* gaseous guan, name: the neutral radical of the N,N'-diisopropyl-2-dimethylamidoguanidinato ligand: binary-encounter-Bethe (BEB) theory on Hartree-Fock orbitals with an ωB97M-V threshold (remark: not checked against measurements) electron-impact ionization rate coefficient (Maxwellian electrons, kT = 2 eV) 4.6e-16 m³/s, electron-impact ionization rate coefficient (Maxwellian electrons, kT = 3 eV) 4e-15 m³/s, electron-impact ionization rate coefficient (Maxwellian electrons, kT = 5 eV) 2.9e-14 m³/s, electron-impact ionization rate coefficient (Maxwellian electrons, kT = 10 eV) 1.7e-13 m³/s